DFT results

Task: estimate the r2SCAN meta-GGA result for tetragonal O4SnTi in I41md.
Answer: ε_s 100.5